Crystal  Theory  Field at which holes ionise 10⁴ times per cm [MV/cm]
0.95 µm of InP, doped to 1e15 cm⁻³  PBE bands matched to HSE06, with golden-rule ionisation and PBE phonon scattering in an energy-diffusion equation  0.392
1 µm layer of doped (1 × 10¹⁵/cm³) Ga₂AsP  PBE bands matched to HSE06, with golden-rule ionisation and PBE phonon scattering in an energy-diffusion equation  0.420